| crystal | symmetry | system | theory | remark | result |
|---|---|---|---|---|---|
| HfNi₄P₂ | P4₂/mnm | dilute Cu solute | r²SCAN | it replaces Ni | solution enthalpy at the solid solubility limit 0.25 eV; misfit volume ΔV 1.7 Å³ per solute atom |
| zirconium silicate | I4₁/amd | Va_O-Va_O associate | HSE06 | shallow levels aren't counted | highest stable charge state q_max 4 e; most negative stable charge state -3 e |
| Y₂OS₂ | P2₁/c | Va_O | r²SCAN with HSE06 band edges | further charges may be stable | zero-phonon line for hole capture in charge state +1 1.79 eV; lattice relaxation energy for hole capture by the +1 charge state 0.72 eV; average phonon energy for hole capture in charge state +1 31 meV; lower bound to the Huang-Rhys S factor for hole capture at a centre in charge state +1 23.5; classical activation barrier to radiationless hole capture at a centre of charge +1 0.41 eV; photoluminescence peak energy for radiative recombination of a valence-band hole with the defect in charge state +1 1.08 eV |
| Ba₅Sb₃F | I4/mcm | (001) face, top layer half a layer of SbF, then 2 Ba | r²SCAN+rVV10 | - | calculated band gap at the surface 0.77 eV |
| TeSe₂ | R3̄m | N_Se | r²SCAN+rVV10 with HSE06 band edges | - | (3+/-) level relative to the valence band maximum 0.12 eV; (3+/-) level's depth below the conduction band minimum 0.29 eV |
| Cd₂AsCl₂ | P2₁/c | O_Cl, crystallographic site 4e, x/a = 0.42, y/b = 0.2, z/c = 0.92 | r²SCAN+rVV10 with HSE06 band edges | - | (0/-) level relative to the valence band maximum 0.03 eV; (0/-) level's depth below the conduction band minimum 1.88 eV |
| ScRhO₃ | P2₁/c | (010) face, top layer half a layer of O, then Sc₂O₂, from the bulk band edges | HSE06 | - | E_vac − E_VBM 6.3 eV |
| monoclinic ZrO2 | P21/c | Sc on Zr's site next to Y on Zr's site | HSE06 | the host may rearrange around Sc_Zr–Y_Zr(0) | metastable (0/-) level relative to the valence band maximum 1.79 eV; metastable (0/-) level's depth below the conduction band minimum 3.42 eV |